In-Ga-Zn oxide (amorphous, 2:3:1 metal atomic ratio), O atom (bonded to 1 In and 2 Ga; 1.50 Å from the defect) at interstitial H (charge -1; as a hydroxyl; nearest metals Ga at 2.3 Å, Ga at 2.4 Å, In at 2.7 Å, In at 2.8 Å and In at 3.0 Å) by LAK on r2SCAN geometries (remark: such values missed their lab check; a learned potential made the glass; metals trap two of the electrons, and in HSE06 such forms are almost never as stable as charge +1; includes a lasting rearrangement of the glass) -> ¹⁷O NMR quadrupolar coupling parameter C_Q 3.95 MHz